Calculated properties

| compound | symmetry | case | functional | energy relative to the unstrained cell [meV/atom] | mean in-plane stress, positive in tension [GPa] |
|---|---|---|---|---|---|
| AlGa2YN4 | Pm | under biaxial strain of +1.6% in the (001) plane | PET-OMAD-S (machine-learned potential) | 4.849 | 3.750 |
| Al3NPAs | P3m1 | -2.4% biaxial strain in the (0001) plane, other dimensions held | GGA-PBE | 14.11 | -5.262 |
| K2TaVO6 | Amm2 | -2.25% biaxial strain in the (001) plane, other dimensions held | PET-OMAD-S (machine-learned potential) | 14.54 | -8.987 |
| wurtzite GaSb | P63mc | -3% biaxial strain in the (10-10) plane | r²SCAN | 20.73 | -3.955 |